Calculated properties

* Sc₄P₃S (Pm-3m, #221): DFT (LDA) enthalpy of formation -1.84 eV atom⁻¹
* SrBi₂SnO₆ (R3, #146), P = 4 GPa: DFT (r2SCAN) mean atomic volume 14.9 Å³ per atom